Simulation summary

- RbMn(SO$_4$)$_2$ (C2/m, monoclinic): r2SCAN+U zz component of the Rb electric-field-gradient tensor in its principal axis system -2.85 ×10²¹ V/m², asymmetry parameter of the electric field gradient at Rb 0.16, magnitude of C$_Q$(Rb) 9.21 MHz, highest ν$_{NQR}$(Rb) 4.62 MHz, zz component of the Mn electric-field-gradient tensor in its principal axis system -5.62 ×10²¹ V/m², asymmetry parameter of the electric field gradient at Mn 0.17
- strontium silver bismuth antimonide (Sr$_2$Ag$_4$BiSb$_3$) (P$\bar{4}$m2, tetragonal): r2SCAN+rVV10 zz component of the Sr electric-field-gradient tensor in its principal axis system 2.38 ×10²¹ V/m², asymmetry parameter of the electric field gradient at Sr 0.03, magnitude of C$_Q$(Sr) 17.5 MHz, highest ν$_{NQR}$(Sr) 2.92 MHz, zz component of the Bi electric-field-gradient tensor in its principal axis system -59.6 ×10²¹ V/m², asymmetry parameter of the electric field gradient at Bi 0.00
- yttrium tin nitride (Y$_3$SnN$_2$) (P6$_3$/mmc, hexagonal): DFT-r2SCAN zz component of the Sn electric-field-gradient tensor in its principal axis system -35.2 ×10²¹ V/m², asymmetry parameter of the electric field gradient at Sn 0.00, zz component of the N electric-field-gradient tensor in its principal axis system 0.35 ×10²¹ V/m², asymmetry parameter of the electric field gradient at N 0.00, magnitude of C$_Q$(N) 0.171 MHz, highest ν$_{NQR}$(N) 0.128 MHz
- calcium magnesium molybdenum nitride (Ca$_2$MgMoN$_4$) (Pmn2$_1$, orthorhombic): DFT-r2SCAN zz component of the Ca electric-field-gradient tensor in its principal axis system -2.74 ×10²¹ V/m², asymmetry parameter of the electric field gradient at Ca 0.23, magnitude of C$_Q$(Ca) 2.70 MHz, highest ν$_{NQR}$(Ca) 0.576 MHz, zz component of the Mg electric-field-gradient tensor in its principal axis system 0.58 ×10²¹ V/m², asymmetry parameter of the electric field gradient at Mg 0.88
- RbTiICl4 (C2/m): r2SCAN+rVV10 zz component of the Rb electric-field-gradient tensor in its principal axis system -2.18 ×10²¹ V/m², asymmetry parameter of the electric field gradient at Rb 0.31, magnitude of C$_Q$(Rb) 7.02 MHz, highest ν$_{NQR}$(Rb) 3.57 MHz, zz component of the Ti electric-field-gradient tensor in its principal axis system -1.30 ×10²¹ V/m², asymmetry parameter of the electric field gradient at Ti 0.16
- Co$_2$RhIr$_3$ intermetallic (R$\bar{3}$m, rhombohedral): DFT-r2SCAN zz component of the Rh electric-field-gradient tensor in its principal axis system -1.81 ×10²¹ V/m², asymmetry parameter of the electric field gradient at Rh 0.00
- LaSiBi (Cmcm, orthorhombic): r2SCAN+rVV10 zz component of the La electric-field-gradient tensor in its principal axis system 4.70 ×10²¹ V/m², asymmetry parameter of the electric field gradient at La 0.06, magnitude of C$_Q$(La) 23.4 MHz, highest ν$_{NQR}$(La) 5.02 MHz, zz component of the Si electric-field-gradient tensor in its principal axis system -2.39 ×10²¹ V/m², asymmetry parameter of the electric field gradient at Si 0.73
- radium osmium hydride (Ra$_2$OsH$_6$) (Fm$\bar{3}$m, cubic): DFT-r2SCAN zz component of the Ra electric-field-gradient tensor in its principal axis system 0.00 ×10²¹ V/m², zz component of the Os electric-field-gradient tensor in its principal axis system 0.00 ×10²¹ V/m², zz component of the H electric-field-gradient tensor in its principal axis system 1.02 ×10²¹ V/m², asymmetry parameter of the electric field gradient at H 0.00, magnitude of C$_Q$(H) 0.071 MHz, highest ν$_{NQR}$(H) 0.053 MHz